Calculated properties

1. Rb3Na6SbAs2O12 (I222, no. 23): PBEsol volume per atom 16.2 Å^3/atom
2. K2PdF6 (P-3m1): r2SCAN lattice parameter a 5.709 Å, c 4.616 Å [experiment: a = 5.717, c = 4.667 Å (trigonal)]
3. Zr4NiCu (P4/mcc, no. 124): PET-OMat-S (machine-learned potential) lowest optical-branch frequency at the BZ center (negative for an imaginary mode) 83.15 cm-1
4. Mg7Y3Ru (P63/mmc, no. 194), substitutional Ni on the Ru site (NiRu), site fraction 1/4: BLYP density of states within about 0.4 eV of the Fermi energy 0.703 states/eV per atom
5. Fe-langasite Sr3Fe3Si2NbO14, substitutional Ge on the Si site (GeSi), site fraction 1/6: BLYP (remark: not the ground state) total spin magnetic moment of the cell 45 μB, max. atomic spin moment ms 3.911 μB
6. Mg3Zr4 (P63/m, no. 176), substitutional Sn on the Mg site (SnMg), site fraction 1/12: TM density of states within about 0.4 eV of the Fermi energy 0.835 states/eV per atom
7. TiVSi4 (C2/m, no. 12), neutral vanadium vacancy defect (Va_{V}), simulation box of 36 atoms: AM05 density of states within about 0.4 eV of the Fermi energy 0.403 states/eV per atom
8. Ti13Ni2(010) slab (P-1, no. 2), film 12.8 angstroms in thickness: LDA density of states within about 0.2 eV of the Fermi energy 1.403 states/eV per atom
9. In2GaPSb2(11-20) slab (P3m1, no. 156), film 6.5 angstroms in thickness: HSEsol E_vac − E_CBM 4.40 eV
10. SrPd2Al(010) slab (Pmmn, no. 59), film 3.4 angstroms in thickness: LDA (remark: doubtful) density of states within about 0.2 eV of the Fermi energy 1.211 states/eV per atom
11. CaNiO3(11-20) slab (R-3c, no. 167), film 10.6 angstroms in thickness: LDA (remark: doubtful: it includes the strain energy of another functional's geometry) surface energy σ 1.26 J/m^2
12. fergusonite LuNbO4 (C2/c, no. 15): HSE06 calculated energy gap 5.30 eV
13. Hf2Ge (I4/mcm, no. 140), substitutional Sc on the Hf site (ScHf), site fraction 1/16: r2SCAN+SOC density of states within about 0.4 eV of the Fermi energy 0.455 states/eV per atom
14. B4P2AsSb (R3m, no. 160), neutral P vacancy defect (VP) (site 2 of 2), 72-atom supercell, elemental reference states: HSE06 (remark: doubtful: it includes the strain energy of another functional's geometry) defect formation enthalpy ΔHf 6.21 eV
15. Ba5Mg(110) slab (P4/mmm, no. 123), film 12.3 angstroms in thickness: HSE06 calculated energy gap 0.00 eV
16. Fe6Co (I4/mmm, no. 139): PBEsol volume per atom 10.9 Å^3/atom